Simulation summary

ordered Cd0.75Hg0.25S0.5Se0.25Te0.25 (Amm2) by r2SCAN+D3(BJ) (remark: doubtful: it includes the strain energy of another functional's geometry) → excess enthalpy over a mechanical mixture of Amm2 Cd4S2SeTe and Amm2 Hg4S2SeTe 10.85 meV per atom